Computed values

| Formula | System | Theory | Remark | Result |
|---|---|---|---|---|
| gold contact on beta-phase Ga2O3, Au(001)/β-Ga2O3(100), with tin on the gallium site at the interface | incorporated dose: 2.83x10^14 at/cm2 | r2SCAN | a lone dopant may differ; an idealized interface; this method failed its lab check on Si and Ge | interface segregation energy, referenced to the dopant in bulk β-Ga2O3 -1.57 eV; change in electron barrier height upon doping 0.40 eV |
| As in place of Ge or Si at the interface of Si0.5Ge0.5 on Si(001) | 0.84×10¹⁴ per cm² | r2SCAN | the alloy is an ordered stand-in | segregation energy from bulk Si 0.01 eV; interfacial segregation energy relative to bulk Si0.5Ge0.5 -0.06 eV |
| NiGe(010)/Ge(001) interface with Al substituted for Ge | incorporated dose: 1.55x10^14 at/cm2 | r2SCAN | a lone dopant may differ; an idealized interface; this method failed its lab check | segregation energy from bulk Ge -1.04 eV; interfacial segregation energy relative to bulk NiGe -0.17 eV; partitioning energy (bulk NiGe minus bulk Ge) -0.87 eV |
| Y3Si5(0001)/Si(111) interface with Sb substituted for Si | incorporated dose: 1.3x10^14 at/cm2 | HSE06 | a lone dopant may differ; an idealized interface; the same calculation in r2SCAN failed its lab check | segregation energy from bulk Si -0.79 eV; interfacial segregation energy relative to bulk Y3Si5 0.57 eV; partitioning energy (bulk Y3Si5 minus bulk Si) -1.37 eV; change in electron barrier height upon doping -0.13 eV |
| Te_As at the Ag(110)/GaAs(110) interface | incorporated dose: 0.73x10^14 at/cm2 | r2SCAN | the reference site may not be converged; an idealized interface; this method failed its lab check on Si and Ge | interfacial segregation energy relative to bulk GaAs -0.85 eV |
| Pd dopant on the interfacial Ti site of the TiSi(101)/Si(001) contact | incorporated dose: 1.69x10^14 at/cm2 | HSE06 | another sort of site lies lower; a lone dopant may differ; an idealized interface; the same calculation in r2SCAN failed its lab check | interfacial segregation energy relative to bulk TiSi 0.01 eV; change in electron barrier height upon doping 0.00 eV |
| Be replacing Ge or Si at the interface between Si0.5Ge0.5 and the Si(001) substrate | incorporated dose: 1.69x10^14 at/cm2 | HSE06 | the alloy is an ordered stand-in | segregation energy from bulk Si -0.57 eV; interfacial segregation energy relative to bulk Si0.5Ge0.5 0.12 eV; partitioning energy (bulk Si0.5Ge0.5 minus bulk Si) -0.69 eV |
| tungsten replacing titanium at the interface of C54 TiSi2(111) on Si(001) | incorporated dose: 1.12x10^14 at/cm2 | HSE06 | an idealized interface; the same calculation in r2SCAN failed its lab check | impurity segregation energy at the interface with respect to bulk TiSi2 (C54) -0.03 eV; change in electron barrier height upon doping -0.03 eV |
| Pd_Co at the B-type CoSi2(111)/Si(111) interface | incorporated dose: 1.95x10^14 at/cm2 | r2SCAN | the contact is strongly strained; an idealized interface; this method failed its lab check | interfacial segregation energy relative to bulk CoSi2 0.56 eV |
| Si→B substitution at the TiN(111)/Si(111) junction interface | incorporated dose: 1.95x10^14 at/cm2 | HSE06 | the reference site may not be converged; a lone dopant may differ; an idealized interface; the same calculation in r2SCAN failed its lab check | segregation energy from bulk Si -2.18 eV |
| O_As at the Au(001)/GaAs(001) interface | incorporated dose: 0.78x10^14 at/cm2 | r2SCAN | an idealized interface; this method failed its lab check on Si and Ge | interfacial segregation energy relative to bulk GaAs -1.23 eV; change in electron barrier height upon doping -0.12 eV |
| La_Si at the abrupt SiO2/Si(110) interface | incorporated dose: 1.59x10^14 at/cm2 | r2SCAN | an idealized interface; this method failed its lab check | segregation energy from bulk Si -2.99 eV |
| O as an interstitial at the interface of Si0.5Ge0.5 on Si(111) | 1.95×10¹⁴ per cm² | r2SCAN | the alloy is an ordered stand-in | segregation energy from bulk Si -0.29 eV; interfacial segregation energy relative to bulk Si0.5Ge0.5 0.02 eV; partitioning energy (bulk Si0.5Ge0.5 minus bulk Si) -0.31 eV; change in the band offsets of Si0.5Ge0.5 relative to Si -0.02 eV |
| fluorine on an interstitial interface site of a NiSi0.5Ge0.5(10-1) film on Si0.5Ge0.5(111) | incorporated dose: 1.88x10^14 at/cm2 | HSE06 | another sort of site lies lower; a lone dopant may differ; an idealized interface; the same calculation in r2SCAN failed its lab check | interfacial segregation energy relative to bulk Si0.5Ge0.5 -1.40 eV; interfacial segregation energy relative to bulk NiSi0.5Ge0.5 -2.62 eV; ΔE for solute transfer (bulk Si0.5Ge0.5 → bulk NiSi0.5Ge0.5) 1.22 eV; change in electron barrier height upon doping 0.30 eV |
| Ti_Si at the abrupt SiO2/Si(001) interface | incorporated dose: 1.69x10^14 at/cm2 | r2SCAN | another sort of site lies lower; an idealized interface; this method failed its lab check | segregation energy from bulk Si -2.79 eV; dopant-induced potential step at the SiO2/Si interface (positive when SiO2 bands rise relative to Si) 0.00 eV |
| Mo dopant on the interfacial Ti site of the TiSi(101)/Si(001) contact | incorporated dose: 1.69x10^14 at/cm2 | r2SCAN | an idealized interface; this method failed its lab check | interfacial segregation energy relative to bulk TiSi -0.11 eV; change in electron barrier height upon doping -0.07 eV |
| N in place of Si at the interface of WSi2(110) on Si(001) | 1.12×10¹⁴ per cm² | r2SCAN | another sort of site lies lower; an idealized interface; this method failed its lab check | segregation energy from bulk Si -1.48 eV; interfacial segregation energy relative to bulk WSi2 -3.29 eV; partitioning energy (bulk WSi2 minus bulk Si) 1.81 eV; change in electron barrier height upon doping 0.12 eV |
| hydrogen on an interstitial interface site of a Ti5Si3(0001) film on Si0.5Ge0.5(111) | incorporated dose: 0.63x10^14 at/cm2 | r2SCAN | the contact is strongly strained; an idealized interface; this method failed its lab check | interfacial segregation energy relative to bulk Si0.5Ge0.5 -1.55 eV; interfacial segregation energy relative to bulk Ti5Si3 0.68 eV |
| C_P at the Au(001)/InP(001) interface | incorporated dose: 1.43x10^14 at/cm2 | r2SCAN | the reference site may not be converged; a lone dopant may differ; an idealized interface; this method failed its lab check on Si and Ge | interfacial segregation energy relative to bulk InP -0.61 eV |
| substitutional Fe on the Ga or In site at the In0.5Ga0.5P/GaAs(001) heterointerface | incorporated dose: 1.56x10^14 at/cm2 | r2SCAN | - | interfacial segregation energy relative to bulk GaAs -0.16 eV; interfacial segregation energy relative to bulk In0.5Ga0.5P 0.02 eV; ΔE for solute transfer (bulk GaAs → bulk In0.5Ga0.5P) -0.18 eV; change in the band offsets of In0.5Ga0.5P relative to GaAs 0.04 eV |
| Mg in place of Ga at the interface of HfN(111) on GaN(0001) | 0.71×10¹⁴ per cm² | r2SCAN | another sort of site lies lower; the reference site may not be converged; an idealized interface; this method failed its lab check on Si and Ge | interfacial segregation energy relative to bulk GaN -0.49 eV |
| NiSi(101)/Si(111) interface with As substituted for Si | incorporated dose: 1.95x10^14 at/cm2 | r2SCAN | a lone dopant may differ; an idealized interface; this method failed its lab check | segregation energy from bulk Si -0.99 eV; interfacial segregation energy relative to bulk NiSi -1.16 eV; partitioning energy (bulk NiSi minus bulk Si) 0.17 eV; change in electron barrier height upon doping 0.06 eV |
| fluorine at an interfacial interstitial position in the NiSi2(110)/Si(110) contact | incorporated dose: 1.59x10^14 at/cm2 | HSE06 | another sort of site lies lower; a lone dopant may differ; an idealized interface; the same calculation in r2SCAN failed its lab check | segregation energy from bulk Si -0.89 eV; interfacial segregation energy relative to bulk NiSi2 -1.99 eV; partitioning energy (bulk NiSi2 minus bulk Si) 1.10 eV; change in electron barrier height upon doping -0.21 eV |
| Ge_Ga or Ge_In substitutional defect at the TiN(001)/In0.5Ga0.5As(001) interface | incorporated dose: 1.44x10^14 at/cm2 | HSE06 | an idealized interface; the same calculation in r2SCAN failed its lab check on Si and Ge | interfacial segregation energy relative to bulk In0.5Ga0.5As -0.46 eV |